First-principles data

formula; space group; theory; elastic modulus C13 [GPa]; elastic modulus C33 [GPa]; elastic modulus C44 [GPa]; highest spin magnetic moment among all atomic sites [μ_B]; VRH Poisson's ratio
VMoSe2Te2; P3m1, No. 156; rVV10; 13.46; 51.33; 9.74; 0.877; 0.272